| compound | system | method | remark | E_B(Ti 2p3/2) − E_B(substrate Ti 2p3/2) [eV] |
|---|---|---|---|---|
| bare TiN(100) | surface Ti atom (bonded to 5 N, and to Cl of the adsorbate; level with the adsorbate-free surface's top heavy atom) beside reacted SiH3Cl (split into SiH3 (on N and Ti) and Cl (on Ti)), coverage 0.86 per nm² | RPBE ΔSCF on r2SCAN+rVV10 geometries | its lab check passed, but had no case like this; other products may be lower | 0.15 |